First-principles data

When PtSnSe4 in P-3m1 is calculated with DFT-LDA, the D(E) averaged from about 0.2 eV below to about 0.2 eV above EF is 0.210 states/eV per atom.

When Nb2CN in P-3m1 ((0001) biaxial strain, ε∥ = +2%, ε⊥ = 0) is calculated with LAK, the D(E) averaged from about 0.2 eV below to about 0.2 eV above EF is 0.473 states/eV per atom, the strain energy per atom is 18.83 meV per atom and the average in-plane stress (tensile positive) is 13.34 GPa.

When WNbCo6 in P4/mmm (under biaxial strain of +2.4% in the (001) plane) is calculated with DFT-LDA, the D(E) averaged from about 0.2 eV below to about 0.2 eV above EF is 1.062 states/eV per atom.

When ZrVHg in I4mm is calculated with GGA-PBEsol, the D(E) averaged from about 0.2 eV below to about 0.2 eV above EF is 1.060 states/eV per atom and the Fermi velocity averaged over the Fermi surface is 2.775 10⁵ m/s.

We ran WC+SOC on fcc Cu and found that its D(E) averaged from about 0.2 eV below to about 0.2 eV above EF is 0.300 states/eV per atom and its Fermi velocity averaged over the Fermi surface is 10.84 10⁵ m/s.

We ran GGA-PBEsol on Pb2TiTaO6 in Fm-3m (at 4 GPa) and found that its D(E) averaged from about 0.2 eV below to about 0.2 eV above EF is 0.281 states/eV per atom.

When HfRuMoN3 in I4mm is calculated with revTPSS, the D(E) averaged from about 0.2 eV below to about 0.2 eV above EF is 0.714 states/eV per atom.

When CdSnAs2 in R-3m is calculated with PBEsol+SOC, the D(E) averaged from about 0.2 eV below to about 0.2 eV above EF is 0.543 states/eV per atom and the Fermi velocity averaged over the Fermi surface is 7.722 10⁵ m/s.